HSE06 at r²SCAN's lattice run on monoclinic zirconium oxide, complex of a strontium substitutional on zirconium and a carbon substitutional on oxygen, charge +2, at a 3-fold site of O, C1 symmetry, local vibrational mode: the 3rd highest of 3 (remark: its lab check passed, but had no case like this; the structure may be metastable in r2SCAN) finished: wave number within the harmonic approximation = 865 cm^-1
r²SCAN run on H-decorated Σ19 (331)[11̄0] symmetric tilt GB in face-centred cubic Cu, interstitial, 3.59 solute atoms per nm² finished: shortest hydrogen-copper distance = 1.78 Å, q_Bader(H solute) = -0.30 e, expansion normal to the boundary relative to the clean boundary = 0.10 Å
G0W0@ωB97X-D3(BJ)//ωB97X-D3(BJ) run on gaseous Ti(OtBu), name: (tert-butoxo)titanium (remark: not checked against measurements; a ground state's spin is unsure) finished: binding energy of occupied level 13 counted down from the HOMO, degenerate levels counted once = 24.8 eV, binding energy of occupied level 14 counted down from the HOMO, degenerate levels counted once = 30.0 eV
r²SCAN run on single interstitial Ag atom in a-AlN, charge +1, Fermi level at mid-gap, mean over cells' lowest sites (remark: not checked against measurements; a learned potential made the glass; the glass settled further in some cells) finished: dissolution energy relative to bulk Ag = 2.01 eV, solution energy relative to a free Ag atom = -0.86 eV